pre-reactive complex of the abstraction Nb(CH₃)₃Cl₂ + OH → Nb(CH₂)(CH₃)₂Cl₂ + H₂O in the gas phase, multiplicity = 2; r2SCAN-D4//ωB97X-D3(BJ) (remark: not checked against measurements); H_rel (298 K, separated reactants as zero) -72.2 kJ/mol
reactant complex of the gas-phase protolysis Co(acac)2 + CH3OH → Co(CH3O)(acac) + Hacac, quartet; Hacac: acetylacetone (enol), acac: acetylacetonate; PBE0-D3(BJ)//ωB97X-D3(BJ) (remark: not checked against measurements); H_rel (298 K, separated reactants as zero) -26.3 kJ/mol